Relaxed structures from a DFT study of Be on Si's site next to Mg on Si's site in SiC (P63mc); 4H polytype, on the hexagonal site of Si and the hexagonal site of Si

They can include metastable forms, forms that only their symmetry keeps from distorting, and reference structures, such as a clean host or a free molecule. Many lattices were held, and may come from another functional. Learned potentials proposed many of the starting structures, and made any amorphous part.

A supercell with the defect (1 Be, 80 C, 1 Mg and 78 Si atoms, net moment 2 μB), relaxed in HSE06:
160
Lattice="-6.1558 10.6622 0 7.6948 -2.6655 -10.0772 -12.3116 -5.3311 0" pbc="T T T"
Si -4.616 -7.972 -10.059
Si -9.203 -0.023 -10.06
Si -7.693 2.666 -10.074
Si -4.613 2.668 -10.076
Si -0.037 5.277 -10.07
C -6.157 -5.329 -8.19
C -3.078 -5.332 -8.197
C -7.694 -2.666 -8.187
C -4.624 -2.66 -8.202
C -1.539 -2.666 -8.194
C 1.54 -2.667 -8.188
C 4.622 -2.666 -8.19
C -9.224 -0.004 -8.165
C -6.153 0.002 -8.186
C -3.075 0 -8.188
C 0 0 -8.186
C 3.081 -0.001 -8.187
C -10.771 2.677 -8.166
C -7.694 2.668 -8.186
C -4.617 2.665 -8.187
C -1.546 2.663 -8.188
C 1.547 2.662 -8.181
C -6.156 5.33 -8.19
C -3.081 5.328 -8.19
C -0.005 5.333 -8.163
Si -4.618 -6.209 -7.557
Si -6.16 -3.553 -7.563
Si -3.09 -3.552 -7.591
Si -0.001 -3.559 -7.56
Si -4.615 -0.887 -7.561
Si -1.54 -0.891 -7.561
Si 1.54 -0.888 -7.563
Si 4.616 -0.889 -7.56
Si -9.23 1.78 -7.552
Si -6.154 1.779 -7.555
Si -3.077 1.776 -7.557
Si -0.001 1.782 -7.568
Si 3.077 1.776 -7.556
Si -7.692 4.446 -7.556
Si -4.619 4.441 -7.553
Si -1.546 4.434 -7.554
Si 1.538 4.436 -7.555
Si -3.073 7.103 -7.571
Si 0.001 7.109 -7.553
Si -7.686 -0.893 -7.55
C -7.696 -6.222 -5.663
C -9.238 -3.558 -5.659
C -6.17 -3.555 -5.669
C -3.119 -3.561 -5.715
C -10.771 -0.889 -5.658
C -7.695 -0.889 -5.656
C -4.622 -0.888 -5.665
C -1.545 -0.905 -5.659
C 1.54 -0.892 -5.666
C -12.305 1.779 -5.657
C -9.231 1.781 -5.658
C -6.158 1.781 -5.66
C -3.08 1.769 -5.658
C -0.003 1.779 -5.672
C -10.78 4.445 -5.666
C -4.618 4.441 -5.663
C -1.537 4.438 -5.659
C -7.695 4.451 -5.663
C -6.162 7.103 -5.664
C -3.06 7.097 -5.681
Si -4.637 -2.664 -5.051
Si -1.576 -2.705 -5.076
Si -0.004 -0.007 -5.057
Si -9.232 5.349 -5.067
Si -4.609 7.985 -5.077
Si -6.16 -5.327 -5.039
Si -7.703 -2.665 -5.038
Si -12.308 0.001 -5.039
Si -9.232 0.004 -5.038
Si -6.158 0.006 -5.037
Si -3.08 -0.008 -5.037
Si 3.078 -0.002 -5.039
Si -13.843 2.666 -5.04
Si -10.765 2.675 -5.038
Si -7.692 2.677 -5.036
Si -4.615 2.666 -5.034
Si -1.54 2.659 -5.042
Si 1.537 2.663 -5.04
Si -6.156 5.331 -4.997
Si -3.078 5.324 -5.043
C -10.77 -2.657 -3.15
C -4.685 -2.657 -3.161
C -0.004 0.123 -3.197
C -13.816 2.665 -3.151
C -1.537 2.67 -3.152
C -9.326 5.348 -3.208
C -3.046 5.317 -3.154
C -8 7.737 -3.244
C -4.421 7.879 -3.225
C -9.235 -5.334 -3.148
C -7.714 -2.663 -3.149
C -12.299 0.007 -3.149
C -9.229 0.01 -3.148
C -6.163 0.008 -3.148
C -3.079 -0.02 -3.145
C -10.751 2.692 -3.15
C -7.684 2.678 -3.148
C -4.611 2.651 -3.144
C -12.323 5.336 -3.149
C -6.135 5.314 -3.141
Si -10.767 -4.44 -2.517
Si -7.701 -4.436 -2.516
Si -12.307 -1.775 -2.52
Si -9.238 -1.767 -2.52
Si -6.19 -1.763 -2.518
Si -3.138 -1.811 -2.518
Si -13.837 0.89 -2.519
Si -10.758 0.902 -2.518
Si -7.692 0.905 -2.519
Si -4.618 0.884 -2.516
Si -1.552 0.881 -2.51
Si -3.082 3.542 -2.515
Si -15.352 3.556 -2.514
Si -12.291 3.566 -2.516
Si -9.19 3.585 -2.505
Si -6.145 3.578 -2.518
Si -4.628 6.161 -2.511
Si -10.793 6.251 -2.513
Mg -6.247 8.73 -2.527
Be -7.518 6.232 -2.413
C -10.77 -4.441 -0.623
C -12.31 -1.776 -0.626
C -9.234 -1.773 -0.625
C -6.163 -1.774 -0.623
C -13.848 0.891 -0.626
C -10.768 0.894 -0.625
C -7.692 0.894 -0.624
C -4.614 0.885 -0.62
C -1.539 0.89 -0.621
C -15.379 3.554 -0.621
C -12.304 3.558 -0.622
C -9.225 3.561 -0.622
C -6.148 3.552 -0.618
C -3.076 3.552 -0.622
C -13.85 6.221 -0.621
C -10.773 6.224 -0.624
C -7.687 6.208 -0.6
C -4.609 6.211 -0.618
C -9.242 8.879 -0.624
C -6.157 8.881 -0.386
Si -10.771 -2.664 -0.007
Si -7.698 -2.664 0
Si -12.312 0.004 -0.01
Si -9.23 0.004 -0.006
Si -6.157 0.001 -0.002
Si -3.079 -0.007 -0.002
Si -13.841 2.664 0
Si -10.764 2.672 -0.003
Si -7.688 2.671 -0.002
Si -4.619 2.665 -0.001
Si -1.54 2.668 -0.002
Si -9.209 5.347 -0.016
Si -6.175 5.335 -0.004
Si -3.076 5.327 -0.001
Si -10.782 7.993 -0.001
